Computed values

Formula; System; Functional; Remark; Result
Si; Vac_Si–S_Si pair, M_tot = 0 μ_B at q = 0, M_tot = 1 μ_B at q = -1; HSE06; "the spin is unsure; such values missed their lab check"; "E_rel (q = 0, from the q = -1 geometry) 0.22 eV; Huang–Rhys factor in charge state 0, starting from the geometry of charge state -1 14; energy of the effective phonon mode at charge 0, 1D configuration coordinate for the 0/-1 transition 16 meV; E_rel (q = -1, from the q = 0 geometry) 0.18 eV; Huang–Rhys factor in charge state -1, starting from the geometry of charge state 0 15; energy of the effective phonon mode at charge -1, 1D configuration coordinate for the 0/-1 transition 12 meV"
Si dangling bond with three Si back-bonds in the near-interface region of Si(001) covered by Al2O3; 0.9 Å into the Si from interface 1, the upper (001) face of Si against Al2O3, total charge 0, reaction: Si• + H2 → Si-H + H; r2SCAN; "one path at one site in one model; the bonds that change differ from those named; the released atom ends up bonded, not free; only H's modes are counted; the same calculation in HSE06 missed its lab check"; "vibrational zero-point term in the forward activation barrier for ¹H -0.112 eV; ZPE correction to the forward barrier (D) -0.079 eV; zero-point contribution to the barrier of the back reaction with hydrogen -0.162 eV; ZPE correction to the reverse activation energy (D) -0.114 eV; reaction-energy shift from zero-point motion for ¹H 0.050 eV; zero-point energy contribution to ΔE of reaction, with deuterium 0.035 eV"
amorphous In2O3; "O atom (bonded to 4 In; 3.13 Å from the defect) at an O vacancy holding two H (charge 0; as two H on metals; the missing O was bonded to 4 In; nearest metals In at 2.0 Å, In at 2.1 Å, In at 2.9 Å, In at 3.2 Å and In at 3.6 Å)"; LAK on r²SCAN geometries; "such values missed their lab check; a learned potential made the glass; the structure isn't a minimum in HSE06; the sign means little, as η is near 1"; ¹⁷O quadrupole coupling C_Q (eQV_zz/h) -2.12 MHz
gas-phase reaction MoO2Br2 + HOSiH2OSiH2OH → MoO(OSiH2OSiH2OH)(OH)Br2; "second reactant: a molecular model of a pair of neighbouring silanols; surface modeled: silica"; ωB97X-D3(BJ); the new group bends back onto the metal, which a surface may not allow; "product Mo-O bond length (bond formed by the reaction) 1.85 Å; Mo–O Mayer bond order in the product (new bond) 0.95; product H-O bond length (bond formed by the reaction) 0.97 Å; q(Mo) (Hirshfeld, product) 0.90 e"
amorphous InGaZnO_x (In/Ga/Zn molar ratio 5/1/6); Zn atom (bonded to 3 O at 1.88 to 1.93 Å), quenched structure 1, no defects; r²SCAN with semicore states; "such values missed their lab check; a learned potential made the glass"; ⁶⁷Zn NQCC (C_Q) 53.4 MHz
gas-phase reaction Si(SiH3)F3 → SiF3 + SiH3; -; PBE0-D3(BJ); -; "Si-Si distance to the leaving ligand in the reactant 2.328 Å; sum of Wiberg-Mayer bond orders to the leaving ligand 0.92; compliance-based force constant of the bond that breaks 181 N/m; Σq_Bader over the atoms of the leaving ligand, reactant state 0.52 e; electronic dissociation energy with fragments kept at their geometries in the reactant 344 kJ mol⁻¹"
zinc blende BAs; H_i, electrically neutral, paramagnetic with 1 unpaired e⁻; r2SCAN; rough, as an atom is too loosely held to be harmonic; "bond-stretching force constant k between H and its nearest B neighbor 13.2 eV/Å²; bond-stretching force constant k between H and its nearest As neighbor 2.0 eV/Å²; H–As stretching force constant for the 2nd to 4th nearest As atoms 1.4 eV/Å²"
ZnO; Cu_Zn; r²SCAN with HSE06 band edges; "a charge may not be stable; this method missed its lab check"; minimum stable charge state -1 e